## bixbyite In2O3 in Ia-3, Al on In's site next to Mg on In's site, charge 0, spin 1/2, on the In site with 6 O at a mean 2.18 Å and the In site with 6 O at a mean 2.19 Å, about C1 symmetry, nucleus: In with 6 O at 2.10 to 2.26 Å, 3.93 Å from the atom with the most spin
DD-PBE0 on HSE06 geometries results
remark: a lower, rearranged state exists
¹¹⁵In nuclear quadrupole coupling constant: 135 MHz
net spin within the atom's Voronoi cell: -0.001 electrons